Computed values

When cubic PbZn<sub>3</sub>Te<sub>4</sub> (P-43m, #215) is calculated with r²SCAN+rVV10+SOC, the formation energy from the elements is -0.32 eV atom⁻¹.
We ran DFT (r2SCAN) on LaSc2NC2 (P-3m1) and found that its electronic density of states near the Fermi level (within about 0.2 eV) is 0.964 states/eV per atom.
When tetragonal Mg<sub>3</sub>TiAg<sub>4</sub> (P4/mmm, #123) is calculated with WC, the electronic density of states near the Fermi level (within about 0.2 eV) is 0.629 states/eV per atom.
When monoclinic Y<sub>7</sub>InO<sub>12</sub> (Pm, #6) is calculated with DFT (PBEsol), the lowest optical phonon frequency at Γ (imaginary shown as negative) is -59.93 cm^-1, the relative permittivity ε<sub>r</sub> (electronic contribution, averaged over directions) is 4.989 and the n<sub>avg</sub> (long-wavelength limit, mean over directions) is 2.234.
We ran DFT (PBEsol) on trigonal ordered CuGa<sub>0.5</sub>Al<sub>0.5</sub>O<sub>2</sub> (P-3m1, #164) (P = 8 GPa) (remark: without LO-TO splitting) and found that its maximum zone-center phonon frequency (no LO-TO splitting) is 815 cm^-1.
We ran r²SCAN+SOC on tetragonal MgAg<sub>2</sub>Cu (I4/mmm, #139) ((110) in-plane biaxial strain of -1.2%) and found that its electronic density of states near the Fermi level (within about 0.2 eV) is 0.281 states/eV per atom, its Fermi-surface average of v<sub>F</sub> is 12.60 10⁵ m/s, its E<sub>strain</sub> is 1.980 meV per atom and its mean in-plane stress (negative in compression) is -1.718 GPa.
We ran DFT (r2SCAN) on monoclinic Sr<sub>2</sub>AgAuO<sub>4</sub> (C2/m, #12) and found that its CBM effective mass is 1.26 mₑ.
When tetragonal TbZnSn<sub>2</sub> (P4/nmm, #129) is calculated with SevenNet-0 (machine-learned potential) (remark: without LO-TO splitting), the maximum zone-center phonon frequency (no LO-TO splitting) is 140 cm^-1.
When cubic Tl<sub>3</sub>SO<sub>4</sub>F (P-43m, #215) is calculated with DFT (PBEsol), the average volume per atom is 18.9 Å³/atom.
We ran DFT (r2SCAN) on ZrNb3O6 (R-3) and found that its static dielectric constant is 14.1.
We ran DFT (r2SCAN) on cubic MoZn<sub>4</sub> (Im-3m, #229) and found that its lowest optical phonon frequency at Γ (imaginary shown as negative) is -35.71 cm^-1.
When orthorhombic ordered Ti<sub>0.25</sub>Zr<sub>0.75</sub> (Pmm2, #25) is calculated with DFT (r2SCAN), the formation energy from the elements is 0.05 eV atom⁻¹.
When orthorhombic Ti<sub>2</sub>ZnAl<sub>3</sub> (Cmmm, #65) is calculated with DFT (r2SCAN), the formation energy from the elements is -0.44 eV atom⁻¹.
We ran DFT (r2SCAN) on orthorhombic InVO<sub>4</sub> (under uniaxial strain of +0.8% in the [100] direction) and found that its static dielectric constant is 9.0.
We ran PBEsol+U on tetragonal La<sub>2</sub>FeAlO<sub>6</sub> (I4/m, #87) ((001) in-plane biaxial strain of +1.5%) (remark: not the ground state) and found that its net spin moment is 0.50 μ_B/atom.
When monoclinic ZnCd<sub>2</sub>C<sub>3</sub>N<sub>6</sub> (C2/m, #12) is calculated with DFT (PBEsol), the lowest optical phonon frequency at Γ (imaginary shown as negative) is 85.52 cm^-1, the relative permittivity ε<sub>r</sub> (electronic contribution, averaged over directions) is 4.764 and the n<sub>avg</sub> (long-wavelength limit, mean over directions) is 2.183.
We ran hybrid DFT (HSE06) on rhombohedral Pb<sub>3</sub>Zn<sub>2</sub>S<sub>3</sub>Te<sub>2</sub> (R3m, #160) and found that its average volume per atom is 26.7 Å³/atom.
When LaYNi8Ge2 (Immm) is calculated with HSE12, the calculated VBM–CBM gap is 0.00 eV.
When hexagonal SnNi<sub>3</sub>Ge<sub>2</sub> (P6/mmm, #191) is calculated with hybrid DFT (HSE06), the average volume per atom is 14.7 Å³/atom.
When triclinic KSnSeS<sub>2</sub> (P1, #1) is calculated with hybrid DFT (HSE06), the calculated VBM–CBM gap is 2.26 eV.
When TiAu2 (I4/mmm) (-1.2% biaxial strain in the (100) plane) is calculated with mBEEF, the net spin moment is 0.16 μ_B/atom.
We ran PET-MAD-S 1.6+D3(BJ) (machine-learned potential) on PtCl₃I (C2/m) (under biaxial strain of -1.2% in the (001) plane) and found that its lowest optical phonon frequency at Γ (imaginary shown as negative) is 53.56 cm^-1.
We ran hybrid DFT (HSE06) on orthorhombic Sn<sub>3</sub>ZnO<sub>4</sub> (Amm2, #38) (remark: doubtful: it includes the strain energy of another functional's geometry) and found that its formation energy from the elements is -1.18 eV atom⁻¹.
When tetragonal ordered Hf<sub>0.5</sub>Ti<sub>0.5</sub>Au (P4mm, #99) is calculated with optB88-vdW, the calculated VBM–CBM gap is 0.00 eV.
When trigonal ordered CdBeSe<sub>0.5</sub>Te<sub>1.5</sub> (P3m1, #156) is calculated with PET-OMat-S (machine-learned potential) (remark: without LO-TO splitting), the maximum zone-center phonon frequency (no LO-TO splitting) is 471 cm^-1.
When rhombohedral SrNi<sub>2</sub>Al (R-3m, #166) is calculated with hybrid DFT (HSE06), the electronic density of states near the Fermi level (within about 0.2 eV) is 0.378 states/eV per atom, the Fermi-surface average of v<sub>F</sub> is 5.533 10⁵ m/s, the Voigt–Reuss–Hill shear modulus is 28.03 GPa, the E<sub>VRH</sub> is 73.76 GPa, the single-crystal elastic constant C11 is 139.4 GPa and the single-crystal elastic constant C12 is 67.80 GPa.
We ran DD-r²SCANH on trigonal LaAgCdSb<sub>2</sub> (P3m1, #156) (under +3% shear between [11-20] and [1-100]) and found that its calculated VBM–CBM gap is 0.62 eV.
We ran hybrid DFT (HSE06) on HfZrAuCu (Cmm2) and found that its average volume per atom is 18.5 Å³/atom.
We ran hybrid DFT (HSE06) on monoclinic Cd<sub>4</sub>Hg<sub>2</sub>Se<sub>2</sub>TeS<sub>3</sub> (C2, #5) and found that its calculated VBM–CBM gap is 1.08 eV.
We ran DFT (LDA) on hexagonal AgAlO<sub>2</sub> (P6<sub>3</sub>/mmc, #194) (remark: doubtful: it includes the strain energy of another functional's geometry) and found that its formation energy from the elements is -2.25 eV atom⁻¹.
We ran hybrid DFT (HSE06) on YPt2Sn (Fm-3m) and found that its average volume per atom is 19.4 Å³/atom.
When orthorhombic Ta<sub>7</sub>Cr (Cmmm, #65) is calculated with SevenNet-l3i5 (machine-learned potential), the formation energy from the elements is 0.04 eV atom⁻¹.